Calculated properties

r2SCAN+rVV10 with HSE06 band edges predicts that P-31m CaSb2O6(10-12) on Fm-3m BaSe(100) has a hole barrier from CaSb2O6 into BaSe of -3.21 eV and an electron barrier from BaSe into CaSb2O6 of -1.07 eV.

r2SCAN+rVV10 with HSE06 band edges gives orthorhombic Ca3VN3(100) deposited on hexagonal AlN(11-20) a hole barrier from Ca3VN3 into AlN of 1.35 eV and an electron barrier from AlN into Ca3VN3 of -2.39 eV.